Calculated properties

Calculations on amorphous B–N–H (63 at.% B, 7 at.% N and 30 at.% H, density 1.746 g/cm³) with r²SCAN+rVV10 (remark: a learned potential made the glass) yield a harmonic heat capacity (500 K) of 1.94 J/(g K) and a harmonic heat capacity (600 K) of 2.16 J/(g K). With r²SCAN+rVV10, we obtain for amorphous Ge31Se53Te16 (remark: a learned potential made the glass) a harmonic heat capacity (500 K) of 0.288 J/(g K) and a harmonic heat capacity (600 K) of 0.290 J/(g K). Calculations on amorphous Sn29In28Zr25Ga18 oxide with r²SCAN+rVV10 (remark: a learned potential made the glass) yield a harmonic heat capacity (100 K) of 0.169 J/(g K), a harmonic heat capacity (150 K) of 0.254 J/(g K), a harmonic heat capacity (200 K) of 0.320 J/(g K), a harmonic heat capacity (250 K) of 0.369 J/(g K), a harmonic heat capacity (300 K) of 0.405 J/(g K) and a harmonic heat capacity (400 K) of 0.450 J/(g K). With r²SCAN+rVV10, we obtain for amorphous Al62Si30Ba8 oxynitride with 34% N (remark: a learned potential made the glass) a harmonic heat capacity (500 K) of 0.847 J/(g K) and a harmonic heat capacity (600 K) of 0.896 J/(g K). Calculations on amorphous Ta0.6Si0.4 with r²SCAN (remark: a learned potential made the glass) yield a harmonic heat capacity (500 K) of 0.200 J/(g K) and a harmonic heat capacity (600 K) of 0.203 J/(g K). Calculations on amorphous La2Si2O7 with r²SCAN+rVV10 (remark: a learned potential made the glass) yield a harmonic heat capacity (100 K) of 0.196 J/(g K), a harmonic heat capacity (150 K) of 0.280 J/(g K), a harmonic heat capacity (200 K) of 0.344 J/(g K), a harmonic heat capacity (250 K) of 0.394 J/(g K), a harmonic heat capacity (300 K) of 0.433 J/(g K) and a harmonic heat capacity (400 K) of 0.489 J/(g K). Calculations on amorphous Si0.36La0.14Te0.5O1.93 with r²SCAN+rVV10 (remark: a learned potential made the glass) yield a harmonic heat capacity (500 K) of 0.508 J/(g K) and a harmonic heat capacity (600 K) of 0.528 J/(g K). Calculations on amorphous Sb35As29S36 with r²SCAN+rVV10 (remark: a learned potential made the glass) yield a harmonic heat capacity (500 K) of 0.321 J/(g K) and a harmonic heat capacity (600 K) of 0.323 J/(g K). Calculations on an amorphous solid of 70.0% TeO2, 19.0% WO3, 7.0% Na2O, 4.0% Nb2O5 by moles with r²SCAN+rVV10 (remark: a learned potential made the glass) yield a harmonic heat capacity (500 K) of 0.438 J/(g K) and a harmonic heat capacity (600 K) of 0.452 J/(g K). Calculations on amorphous Y0.93Hf0.07O1.535 with r²SCAN+rVV10 (remark: a learned potential made the glass) yield a harmonic heat capacity (500 K) of 0.485 J/(g K) and a harmonic heat capacity (600 K) of 0.497 J/(g K). With r²SCAN+rVV10, we obtain for amorphous In5Se95 (remark: a learned potential made the glass) a harmonic heat capacity (500 K) of 0.304 J/(g K) and a harmonic heat capacity (600 K) of 0.305 J/(g K). Calculations on amorphous Si67B19Al8Ca6 oxide with r²SCAN+rVV10 (remark: a learned potential made the glass) yield a harmonic heat capacity (100 K) of 0.276 J/(g K), a harmonic heat capacity (150 K) of 0.429 J/(g K), a harmonic heat capacity (200 K) of 0.558 J/(g K), a harmonic heat capacity (250 K) of 0.666 J/(g K), a harmonic heat capacity (300 K) of 0.758 J/(g K) and a harmonic heat capacity (400 K) of 0.900 J/(g K).